crystal & symmetry & system & measured & method & remark & result \\
\hline
LiBC5 & Amm2 & (010) surface, 7.6 Å film & - & DFT (PBE) & - & CBM depth below vacuum 4.67 eV \\
orthorhombic GeS & Pnma & Br_S, doped with 25% bromine and biaxially strained by +1.2% in the (100) plane & undoped GeS (Pnma): band gap = 1.65 eV & r²SCAN+rVV10 & - & computed maximum gap around the Fermi energy 0.441 eV; computed energy gap between occupied and unoccupied states 0.000 eV \\
triclinic Na6Li2HfO6 & P1 & - & - & SevenNet-0 (machine-learned potential) & - & Hill shear modulus 33.93 GPa; polycrystalline Young's modulus (Hill) 85.96 GPa; max. Γ phonon freq. (computed cell) 598.7 cm-1; VRH Poisson's ratio 0.267; isotropic aggregate VP 5.315 km s⁻¹; transverse sound velocity vt of the polycrystalline aggregate 2.997 km s⁻¹ \\
γ-Mg2GeO4 & - & V_Ge⁰, simulation box of 28 atoms & - & DFT (r2SCAN) & doubtful: the cell, or its vacuum, may be too small for this result & highest spin magnetic moment among all atomic sites 0.766 μ_B \\
monoclinic Hg4Mg3Zn3S4Te6 & Pm & - & - & DFT (PBEsol) & - & excess enthalpy over a mechanical mixture of Cm Hg2Zn3S2Te3 and Cm Hg2Mg3S2Te3 6.171 meV per atom \\
hexagonal LaYH6O6 & P-6 & - & - & DFT (PBEsol) & - & reciprocal of the direction-averaged inverse hole effective mass 0.994 m_e; max. Γ phonon freq. (computed cell) 3660 cm-1 \\
rhombohedral GaBSb2 & R3m & Si_Sb (next to 3 B and 1 Ga), 1-in-14 replacement & - & PET-OMat-S (machine-learned potential) & - & energy of substitution 0.04 eV \\
tetragonal LaScNb2O8 & I-4 & - & - & MACE-MPA-0 (machine-learned potential) & - & volume 13.0 A^3/atom \\